Formula	System	Theory	Remark	Isotropic ³¹P hyperfine coupling a [MHz]	Axial ³¹P hyperfine coupling b (A∥ = a + 2b) [MHz]
gallium monophosphide	substitutional Te impurity at the P site paired with a Ga vacancy (Te_P–V_Ga), charge -1, spin 1/2, about Cs symmetry, nucleus: P with 4 Ga at 2.36 to 2.38 Å, 3.79 Å from the atom with the most spin, mean of 2 alike	r2SCAN on HSE06 geometries	the isotropic part lacks core polarization	49.2	18.4
indium monophosphide	antisite P on the In sublattice (P_In), charge +1, spin 1/2, about C3v symmetry, nucleus: P with 1 P at 2.28 Å and 3 In at 2.62 to 2.66 Å, 3.98 Å from the atom with the most spin, mean of 3 alike	PBEsol on HSE06 geometries	its structure isn't quite that of the measured centre; the isotropic part lacks core polarization; in a test radical the isotropic part was over 25% off the all-electron value	107	19.7